DFT results

## InVO4 [Cmcm], +1% biaxial strain in the (001) plane
hybrid DFT (HSE06) results
calculated E_g (direct): 4.822 eV
elastic strain energy: 1.616 meV atom⁻¹
mean in-plane stress σ_∥ (positive = tensile): 1.897 GPa

## C14H4Cl6N4 [P-1, triclinic]
HSE06+D3(BJ) results
calculated E_g (direct): 3.322 eV
Hill-averaged shear modulus G_H: 5.95 GPa
Hill Young's modulus E_H: 15.26 GPa
Poisson's ratio from the Hill-averaged bulk and shear moduli: 0.282

## VNbLi2Se4 [P-6m2, hexagonal]
DFT (LDA) results
calculated E_g (direct): 0.549 eV

## CrVO4-type aluminium phosphate
hybrid DFT (HSE06) results
calculated E_g (direct): 7.407 eV